## fcc elemental iron, -0.5% strain applied along the [110] axis
MS-B86bl results
theoretical band gap: 0.00 eV
expt.: unstrained Fe (gamma, Fm-3m): band gap = 0 eV (metallic, no gap)

## stannite-type HgCu2SiTe4, P = 4 GPa
r2SCAN results
V/N: 26.3 Å^3/atom